Ru(0001) surface with a 1/4 ML p(2×2) oxygen adlayer in hcp hollow sites, surface Ru atom (bonded to O and 9 Ru, and to Hf of the adsorbate; 1.3 Å below the adsorbate-free surface's top heavy atom) beside intact adsorbed Hf(OMe)4, areal coverage of 0.99 per square nanometer
functional: r²SCAN+rVV10
interatomic distance between bonded Ru and O atoms: 2.08 Å
shortest Ru-Ru bond distance: 2.50 Å
longest Ru-Ru bond distance: 2.82 Å
Ru(surface)-Hf(adsorbate) bond distance: 2.79 Å